First-principles data

TaTiRuO6 (space group P42nm); DFT-PBEsol; volume: 10.9 Å³ per atom
CdRh3La2 (space group R-3m); DFT-HSE06; volume: 20.2 Å³ per atom
Fe2RuBa3O9 (space group P-3m1); DFT-HSE06; volume: 12.7 Å³ per atom
Zr3S3Se2Te (space group P3m1); r²SCAN+D3(BJ); volume: 24.9 Å³ per atom
SrKAs (space group P4/nmm); DFT-HSE06; volume: 38.3 Å³ per atom
NiPtCu3 (space group Imm2); DFT-r2SCAN; volume: 12.1 Å³ per atom
Rb3ClBr2 (space group P-3m1); r²SCAN-L; volume: 38.5 Å³ per atom
CuPd2Al (space group P4/mmm); DFT-r2SCAN; volume: 13.6 Å³ per atom
Cu2Ca2PAs (space group P-6m2); DFT-PBEsol; volume: 18.7 Å³ per atom
Ga2NAs (space group R3m), ε_biax = -0.8% in the (0001) plane; DFT (LDA); volume: 16.2 Å³ per atom
Np2Te5 (space group P42/nmc), +1% strain applied along the [110] axis; PET-OMat-S (machine-learned potential); volume: 29.6 Å³ per atom
Mg5Cd2S4Se3 (space group R3m); DFT-PBEsol; volume: 24.6 Å³ per atom